Crystal & Symmetry & System & Method & Result \\
\hline
HfTi$_{2}$O$_{6}$ & C2/m & - & SevenNet-l3i5 (machine-learned potential) & wavenumber of the lowest-lying optical phonon at the Brillouin zone centre (negative if imaginary) -96.64 cm⁻¹ \\
La$_{2}$Pd$_{3}$PtAgGa$_{3}$ & Cm & -1% biaxial strain in the (001) plane & HSE06 & calculated E$_{gap}$ 0.00 eV \\